Q: What does r2SCAN give for La₃RhSi₃ (space group C2/m, No. 12)?
A: The lanthanum 5d occupation number per atom is 2.2, the DOS-weighted average of E − EF over occupied La 5d states is -2.04 eV, the lanthanum 4f occupation number per atom is 0.1, the DOS-weighted average of E − EF over occupied La 4f states is -1.65 eV, the rhodium 4d occupation number per atom is 8.3 and the DOS-weighted average of E − EF over occupied Rh 4d states is -2.96 eV.

Task: estimate the r2SCAN result for HfZr2Co2Pd2As4 (space group Pm).
Answer: hafnium 5d occupation number per atom 3.1, DOS-weighted average of E − EF over occupied Hf 5d states -3.10 eV, zirconium 4d occupation number per atom 3.1, DOS-weighted average of E − EF over occupied Zr 4d states -2.84 eV, cobalt 3d occupation number per atom 7.9 and DOS-weighted average of E − EF over occupied Co 3d states -2.03 eV

Task: estimate the r2SCAN result for Sc₆P₃Se₂S (space group C2/m, No. 12).
Answer: scandium 3d occupation number per atom 1.9, DOS-weighted average of E − EF over occupied Sc 3d states -3.39 eV, phosphorus 3p occupation number per atom 4.1, DOS-weighted average of E − EF over occupied P 3p states -3.58 eV, selenium 4p occupation number per atom 4.8 and DOS-weighted average of E − EF over occupied Se 4p states -4.72 eV

Task: estimate the r2SCAN result for Y₂Ni₄InGa₃ (space group P4̄m2, No. 115).
Answer: yttrium 4d occupation number per atom 2.0, DOS-weighted average of E − EF over occupied Y 4d states -2.50 eV, nickel 3d occupation number per atom 8.9, DOS-weighted average of E − EF over occupied Ni 3d states -1.91 eV, indium 5s occupation number per atom 1.1 and DOS-weighted average of E − EF over occupied In 5s states -6.22 eV

Task: estimate the r2SCAN result for Au₂Zn₂Sn (space group I4/mmm, No. 139).
Answer: gold 5d occupation number per atom 9.7, DOS-weighted average of E − EF over occupied Au 5d states -5.09 eV, zinc 3d occupation number per atom 10, DOS-weighted average of E − EF over occupied Zn 3d states -7.71 eV, tin 5s occupation number per atom 1.8 and DOS-weighted average of E − EF over occupied Sn 5s states -6.75 eV

Q: What does r2SCAN+rVV10 give for In₃ZrF₇ (space group P1, No. 1)?
A: The indium 5s occupation number per atom is 1.6, the centroid of the occupied In 5s PDOS (E_VBM = 0) is -2.29 eV, the indium 5p occupation number per atom is 0.7, the centroid of the occupied In 5p PDOS (E_VBM = 0) is -3.90 eV, the zirconium 4d occupation number per atom is 1.5 and the centroid of the occupied Zr 4d PDOS (E_VBM = 0) is -6.50 eV.

Q: What does r2SCAN give for Ca2C2H (space group C2/c)?
A: The carbon 2p occupation number per atom is 3.4, the DOS-weighted average of E − EF over occupied C 2p states is -4.72 eV, the hydrogen 1s occupation number per atom is 1.6 and the DOS-weighted average of E − EF over occupied H 1s states is -4.38 eV.

Task: estimate the r2SCAN result for La₃Rh₆Sb₂ (space group Im3̄m, No. 229).
Answer: lanthanum 5d occupation number per atom 2.3, DOS-weighted average of E − EF over occupied La 5d states -2.17 eV, lanthanum 4f occupation number per atom 0.2, DOS-weighted average of E − EF over occupied La 4f states -1.50 eV, rhodium 4d occupation number per atom 8.3 and DOS-weighted average of E − EF over occupied Rh 4d states -2.18 eV

Task: estimate the r2SCAN result for HfAu₃ (space group Pmmn, No. 59).
Answer: hafnium 5d occupation number per atom 3.1, DOS-weighted average of E − EF over occupied Hf 5d states -3.33 eV, gold 5d occupation number per atom 9.6 and DOS-weighted average of E − EF over occupied Au 5d states -5.19 eV

Q: What does r2SCAN+rVV10 give for K2Np2PuSe6 (space group C2/m)?
A: The potassium 3p occupation number per atom is 6.0, the DOS-weighted average of E − EF over occupied K 3p states is -14.08 eV, the neptunium 6d occupation number per atom is 2.0, the neptunium 5f occupation number per atom is 4.1, the DOS-weighted average of E − EF over occupied Np 5f states is -0.78 eV and the plutonium 6d occupation number per atom is 2.2.

Q: What does r2SCAN give for Y2Ir3Sn5 (space group Cmc21)?
A: The yttrium 4d occupation number per atom is 2.2, the DOS-weighted average of E − EF over occupied Y 4d states is -2.60 eV, the iridium 5d occupation number per atom is 8.2, the DOS-weighted average of E − EF over occupied Ir 5d states is -2.65 eV, the tin 5s occupation number per atom is 1.4 and the DOS-weighted average of E − EF over occupied Sn 5s states is -7.82 eV.

Task: estimate the r2SCAN result for Nowotny chimney-ladder Tc₄Si₇.
Answer: technetium 4d occupation number per atom 6.5, centroid of the occupied Tc 4d PDOS (E_VBM = 0) -2.86 eV, silicon 3p occupation number per atom 2.6 and centroid of the occupied Si 3p PDOS (E_VBM = 0) -4.58 eV